compound	symmetry	case	functional	result	expt.
monoclinic CrFeP2	P21/m, monoclinic	(10-1) slab	learned potential, on a structure that it relaxed and DFT didn't	carbon adatom adsorption energy Ead predicted by an ML potential on its own relaxed structure 2.86 eV; oxygen adatom adsorption energy Ead predicted by an ML potential on its own relaxed structure -0.44 eV; E_ads(C) − E_ads(O) (MLIP relaxation and energies) 3.29 eV	-
delta-titanium(III) nitride	-	-	PBE	enthalpy of formation -1.71 eV/atom	formation enthalpy = -1.744 eV/atom (face-centred cubic, 298 K)
hexagonal LiRaAl4O6N	P63mc, hexagonal	-	HSE06	theoretical smallest direct gap 6.43 eV	-
trigonal ordered Mg0.5Zn0.5O	P3m1, trigonal	-	r²SCAN	G 46 GPa; Young's modulus (Y) 125 GPa	-
stannite Cu2ZnSiTe4	I-42m, tetragonal	-	r2SCAN+rVV10	theoretical VBM–CBM gap 0.50 eV	band gap = 1.47 eV (stannite, 300 K, direct)
YB6	Pm-3m	-	PBE	enthalpy of formation -0.41 eV/atom	-
alpha-ThSi2-type calcium disilicide	-	-	r²SCAN	net magnetic moment μ 0.00 Bohr magnetons per atom	-
tetragonal BaIr4B4	P42/n, tetragonal	-	PBE	crystallographic density Dx 12.89 g/cm3; ΔE vs. competing phases -12 meV per atom; cohesive energy 6.64 eV/atom; electronic density of states at the Fermi level N(EF) 0.52 per eV per atom	-
rhombohedral Si(SO4)2	R-3, rhombohedral	-	r2SCAN+D4	crystallographic density Dx 2.95 g/cm3; ΔE vs. competing phases -34 meV per atom	-
C-doped hBN (dopants on B sites (-1,-1), (0,0), (1,0) and N sites (-1,-1), (1,-1), (1,0))	-	-	r2SCAN Berry phase and orbital centroids	Stark dipole moment 16.5 D	-
orthorhombic Pd3Bi2P	Cmc21, orthorhombic	-	r²SCAN	enthalpy of formation -0.32 eV/atom	-
4H-SiC + 1 B + 1 N − 1 C (config. 741873)	-	-	r²SCAN	total energy change from the initial state -3.90 eV	-